Computed values

otherwise clean Si0.5Ge0.5(001)-2×1, strained to the lattice of Si (−2.0%), reaction BCl2* → BCl* + Cl* (decomposition of an adsorbed fragment; the group's Cl moves to a surface Si atom that is two bonds from its site, and its B atom bonds to a surface Ge atom that is two bonds from its site) at the two atoms of one dimer (Si-BCl2 and Si-Cl), 2.36 nm² cell; r²SCAN+rVV10 (remark: one random arrangement of the alloy); R(Cl-Si) in the transition-state geometry, new bond: 2.16 Å; R(B-Ge) in the transition-state geometry, new bond: 4.54 Å; transition-state interatomic distance of the B–Cl bond broken in the reaction: 2.80 Å; lower bound on ν_imag at the transition state: 121 cm^-1